Simulation summary

Compound & Symmetry & System & Functional & Remark & Result \\
\hline
YInBr6 & C2 & - & rVV10 & doubtful & directionally averaged hole effective mass (harmonic mean) 1.450 mₑ \\
barium tin zinc antimonide BaSnZnSb$_2$ & Cmc2$_1$, No. 36 & pressurized to 1 GPa & r²SCAN & - & lowest q = 0 optical phonon frequency ν$_{opt}$ (minus sign if imaginary) 46.17 cm^-1 \\
Ta3Pt4Cu & Pmmm & - & PET-MAD-S 1.6 (machine-learned potential) & - & formation energy from the elements -0.54 eV/atom \\
Ta-Au compound TaAu$_4$ & C2/m, No. 12 & - & SevenNet-l3i5 (machine-learned potential) & doubtful: it relaxed to a cell whose proportions differ from the given one's by over 8% & shear modulus (VRH average) 15.31 GPa; Hill-averaged Young's modulus 44.56 GPa; highest phonon frequency at q = 0 for the cell used in the calculation 136.9 cm^-1; ν$_H$ 0.455; longitudinal sound velocity v$_l$ (polycrystalline) 3.210 km s⁻¹; isotropic aggregate V$_S$ 0.919 km s⁻¹ \\
indium gallium aluminum arsenide In$_4$GaAl$_3$As$_8$ & P-4m2, No. 115 & at the lattice parameters of In$_4$GaAl$_3$Sb$_8$ & TASK & doubtful: the gap is so narrow that the bands may be crossed or inverted & calculated band gap E$_g$ 0.11 eV \\
ScLiK$_2$I$_3$Br$_3$ & Cm, No. 8 & - & PBEsol & doubtful & average electron effective mass 1.88 mₑ \\
copper indium gallium sulfide Cu$_2$InGaS$_4$ & I-4, No. 82 & at the lattice parameters of Cu$_2$InGaSe$_4$ & HSE06 & - & calculated band gap E$_g$ 1.19 eV \\
Co2NiAl3 & P4/mmm & - & HSE06 & - & V/N 11.3 Å³ per atom \\
zirconium oxide Zr$_2$O & P-3m1, No. 164 & - & r²SCAN & - & density 6.825 g/cm3; nearest-neighbor distance averaged over all atoms 2.319 Å; unit-cell parameter a 3.276 Å; cell length c 5.193 Å; average distance from the Zr site to its 3 nearest neighbors 2.319 Å \\
ordered Mo$_{0.75}$W$_{0.25}$N & P-6m2, No. 187 & - & HSE06 & - & V/N 9.9 Å³ per atom \\
YLi$_2$SbTeSe$_3$ & Pm, No. 6 & - & PBEsol & - & formation energy from the elements -1.08 eV/atom \\
YBaBS$_4$ & C2/m, No. 12 & - & r²SCAN & - & density 3.725 g/cm3; nearest-neighbor distance averaged over all atoms 2.253 Å; unit-cell parameter a 14.39 Å; lattice parameter b 6.143 Å; cell length c 7.499 Å; interaxial angle β in the conventional cell 100.6 deg \\
ordered Hf$_{0.75}$Zr$_{0.25}$ & Pmm2, No. 25 & - & PET-OMAD-S (machine-learned potential) & - & lowest q = 0 optical phonon frequency ν$_{opt}$ (minus sign if imaginary) 64.73 cm^-1 \\
dysprosium rhodium platinum boride (DyRh2PtB) & P4/mmm & - & r²SCAN & - & electronic DOS in a window of about ±0.2 eV centered on the Fermi energy 0.502 states/eV per atom; electron spin polarization in an energy window around E$_F$ -83.91 %; largest local spin magnetic moment μ$_{spin}$ 4.810 Bohr magnetons \\
Mn-Pt-Cu compound Mn$_2$Pt$_3$Cu & P4/mmm, No. 123 & - & HSEsol & - & V/N 14.2 Å³ per atom \\
ordered La$_3$As$_{0.5}$P$_{1.5}$ & Cm, No. 8 & - & MACE-MPA-0 (machine-learned potential) & - & formation energy from the elements -1.22 eV/atom \\
W2IrNi & Pmm2 & - & r²SCAN & - & density 18.23 g/cm3; nearest-neighbor distance averaged over all atoms 2.669 Å; unit-cell parameter a 2.727 Å; lattice parameter b 4.348 Å; cell length c 4.753 Å; average distance from the Ir site to its 12 nearest neighbors 2.716 Å \\
InAl3P2Sb2 & P-4m2 & on the lattice of InGa3P2Sb2 & GW (G0W0@r2SCAN) & - & calculated smallest valence-to-conduction band gap at the same k-point 1.877 eV \\
B$_6$P$_2$AsSb$_3$ & P3m1, No. 156 & biaxially strained by -0.8% in the (10-10) plane & HISS & - & calculated band gap E$_g$ 0.76 eV \\
SiGe & P3m1 & at 1.5 GPa & r²SCAN & - & V/N 20.9 Å³ per atom \\
CdZnTe2 & R3m & - & HISS & - & calculated smallest valence-to-conduction band gap at the same k-point 2.041 eV \\
Ca$_3$Se$_2$Te & P-3m1, No. 164 & - & WC & - & average electron effective mass 0.38 mₑ \\
ordered Mg$_{0.5}$Cd$_{0.5}$O & I-42d, No. 122 & - & PBEsol & - & directionally averaged hole effective mass (harmonic mean) 0.813 mₑ; shear modulus (VRH average) 29.84 GPa; Hill-averaged Young's modulus 82.21 GPa; stiffness matrix element C11 134.0 GPa; stiffness matrix element C12 103.8 GPa; stiffness matrix element C13 102.0 GPa \\
LuTeH & P-6m2, No. 187 & - & PBEsol & - & K$_0$ 80 GPa \\